PET-OMAD-S (machine-learned potential) run on Zn2AuCu5Ba8 (Fmm2, #42) (remark: doubtful: it relaxed to a cell whose proportions differ from the given one's by over 8%) finished: incompressibility = 22 GPa
SevenNet-l3i5 (machine-learned potential) run on Hf6AlAs2 (P-62m) finished: incompressibility = 121 GPa
r²SCAN run on Sn2GeSe4 (C2/m, #12) finished: incompressibility = 47 GPa
GGA-PBEsol run on MgLu2Ni9 (R3m) finished: incompressibility = 160 GPa
PET-OMat-S (machine-learned potential) run on Sc3GeS2 (Immm, #71) finished: incompressibility = 90 GPa
MACE-MPA-0 (machine-learned potential) run on Ni4La2P3 (I-4m2, #119) finished: incompressibility = 121 GPa
GGA-PBEsol run on Al3AgNiPt (P3m1, #156) finished: incompressibility = 142 GPa
SevenNet-0 (machine-learned potential) run on Al4V8CN3 (P-3m1, #164) finished: incompressibility = 197 GPa
GGA-PBEsol run on Ti2TaO6 (P-31m, #162) finished: incompressibility = 246 GPa
MACE-MPA-0 (machine-learned potential) run on ordered HfTa0.25Nb0.75N (I4mm, #107) finished: incompressibility = 246 GPa
r²SCAN run on Ca2SrPSb (P4mm, #99) finished: incompressibility = 29 GPa
GGA-PBEsol run on AlV3Nb2 (P63/mmc, #194) finished: incompressibility = 183 GPa
GGA-PBEsol run on TlPbCsCl6 (P312, #149) finished: incompressibility = 12 GPa
EAM (force field) run on Al4CoTi (Amm2, #38) finished: incompressibility = 84 GPa
GGA-PBEsol run on CoPdNi2 (P-6m2) finished: incompressibility = 220 GPa
GGA-PBEsol run on Sn3RhCa3 (C2/m, #12) finished: incompressibility = 53 GPa
r²SCAN run on Co2KSe2 (I4/mmm, #139) (remark: doubtful: it relaxed to a cell whose proportions differ from the given one's by over 8%) finished: incompressibility = 42 GPa
GGA-PBEsol run on ordered Cd0.6Zn0.4Se0.4Te0.6 (R3m, #160) finished: incompressibility = 49 GPa
PET-MAD-S 1.6 (machine-learned potential) run on ordered Rb0.5K0.5Au (Amm2, #38) finished: incompressibility = 17 GPa
PET-OMat-S (machine-learned potential) run on Mo8WTa3 (Immm, #71) finished: incompressibility = 244 GPa
SevenNet-0 (machine-learned potential) run on AlFeCr2 (F-43m, #216) finished: incompressibility = 160 GPa
r²SCAN run on NiSr2SbO6 (Fm-3m, #225) finished: incompressibility = 168 GPa
PET-OMAD-S (machine-learned potential) run on ordered Sr0.5Ca0.5Mg4Ge3 (I4/mmm, #139) finished: incompressibility = 48 GPa
GGA-PBEsol run on Ga2AlPAs2 (C2/m, #12) finished: incompressibility = 88 GPa
GGA-PBEsol run on AgPdZrMg (F-43m, #216) finished: incompressibility = 119 GPa
SevenNet-l3i5 (machine-learned potential) run on SnInSb (P3m1, #156) finished: incompressibility = 29 GPa
GGA-PBEsol run on GaYF6 (Fm-3m, #225) finished: incompressibility = 95 GPa
PET-OMAD-S+D3(BJ) (machine-learned potential) run on PtSn4S5Se5 (Cm, #8) finished: incompressibility = 47 GPa
EAM (force field) run on Au3Ag8 (C2/m) finished: incompressibility = 115 GPa
r²SCAN run on Sr4Ga2SiGeN2 (Pm) finished: incompressibility = 54 GPa
HSE run on Sr2SbBr (I41/amd, #141) finished: incompressibility = 24 GPa
MACE-MPA-0 (machine-learned potential) run on Zr5NbB4C (C2/m) finished: incompressibility = 163 GPa